clean TiN(100), reaction HfCl3* → HfCl2* + Cl* (further dissociation; following HfCl4 → HfCl3* + Cl*; the grafted Hf is bonded to one N of the surface), A = 1.16 nm² per surface cell by r2SCAN+rVV10 => TS bond length of the Hf–Cl bond that is cleaved 3.53 angstrom, lower bound on the size of the imaginary frequency along the reaction coordinate at the TS 76 cm-1